DFT results

[r²SCAN] Pt₂GeBi₃ (space group P2₁, monoclinic): energy of formation = -0.22 eV/atom
[r²SCAN] orthorhombic YNiO₃ perovskite, neutral vacant O site, under oxygen-rich conditions: defect formation energy = 2.85 eV
[the study of doping limits (r2SCAN, against HSE06's band edges)] CuZn2GaTe4 (space group I-42m): p-type doping limit above the valence-band top = 0.08 eV, n-type doping limit below the conduction-band bottom = 0.82 eV, lower doping limit = 0.08 eV
[r2SCAN+rVV10] Ag16Cd7PdGe8Te8Se24 (space group Cm): volume = 26.9 Å³/atom
[the study of doping limits (r2SCAN+rVV10, against HSE06's band edges)] Ag₂HgSnTe₂S₂ (space group C2, monoclinic): n-type doping limit below the conduction-band bottom = -0.09 eV, p-type doping limit above the valence-band top = 0.20 eV
[the study of adsorption in HSE06+D4 (starting from r2SCAN's structures)] TiCrC₂ (space group P6₃/mmc, hexagonal), (101̄0) surface plane: adsorption energy of O by HSE06+D4 = -0.699 eV
[r2SCAN+rVV10] AgScSe₂ (space group P3̄m1, trigonal), (101̄2) surface plane: surface energy = 0.54 J/m2
[r²SCAN] BaAs₃ (space group C2/m, monoclinic): net moment = 0.00 μB/atom
[a fit to the RPA's screening (on r2SCAN's bands)] Zn₃InGaO₆ (space group R3m, rhombohedral): inverse range of the screening = 1.42 Å⁻¹
[a search for surface states (r2SCAN)] chalcopyrite CuGaTe2 (space group I-42d) (remark: may differ on a face or cut of like energy): calculated semilocal surface band gap = 0.72 eV
[r2SCAN+U] LiV₂O₅ (space group Pmn2₁, orthorhombic): density = 3.32 g/cm³, energy above competing phases = 52 meV/atom
[r²SCAN] Er2Rh12Ge7 (space group P-6): bulk modulus = 187 GPa
[r²SCAN] double perovskite Sr₂MgUO₆: density = 6.42 g/cm³, energy above competing phases = 9 meV/atom, cohesive energy = 6.09 eV/atom
[the study of a defect (r2SCAN, against HSE06's band edges)] Y₂HfO₅ (space group Cmcm, orthorhombic), Si interstitial: defect's formation energy in mid-gap, under the growth that favours it = 0.45 eV, interstitial's formation energy in mid-gap, from its element = 0.45 eV
[r²SCAN] Ho₂IrGa₃ (space group Cm, monoclinic), (101̄) surface plane: surface energy = 1.35 J/m2
[RPBE] alpha-LiGaO₂ (space group R3̄m, rhombohedral), (112̄0) surface plane: adsorption energy of whole H2 in RPBE = -0.10 eV